Computed values

1. Hf3ZrO8 (space group P-42m), -3.6% biaxial strain in the (001) plane: DFT (LDA) energy relative to the unstrained cell 57.92 meV/atom, mean in-plane stress, positive in tension -25.21 GPa
2. BaCdPF (space group P4/nmm): DFT-PBE lowest optical phonon at the zone centre (negative if imaginary) 51.52 cm⁻¹
3. InBP2 (space group R3m): DFT-PBEsol density of states within about 0.2 eV of the Fermi level 0.098 states/eV per atom
4. CsBr (space group P63/mmc): WC shear modulus (Hill average) 2.36 GPa, Young's modulus (Hill average) 6.60 GPa, energy relative to the CsCl type structure 67.47 meV/atom, Poisson's ratio (Hill average) 0.399; vs experiment: CsBr (CsCl structure, Pm-3m): Young's modulus 22.39 GPa (polycrystal, 298 K, Voigt-Reuss-Hill average of single-crystal constants, from single-crystal elastic constants); CsBr (Pm-3m): shear modulus 8.8 GPa, Poisson's ratio 0.263 (298 K, adiabatic, Hill average of single-crystal elastic constants, ultrasonic)
5. NbTaC2 (space group R-3m): SevenNet-l3i5 (machine-learned potential) volume 11.3 Å³ per atom
6. orthorhombic MgSiO3 perovskite, +1.5% uniaxial strain along [100]: mBJ theoretical band gap 7.05 eV; vs experiment: unstrained MgSiO3 (enstatite, Pbca): band gap 8.8 eV (300 K, normal-incidence specular reflectance)
7. ZrGeO4 (space group P4/nbm): DFT (LDA) (remark: doubtful) hole mass (harmonic mean over directions) 2.043 m_e
8. SrPbMn4O6 (space group Cmmm): DFT-PBE lattice constant a 4.024 Å, lattice constant b 11.50 Å, lattice constant c 7.715 Å, density 5.681 g/cm³, mean distance to the nearest neighbour 2.046 Å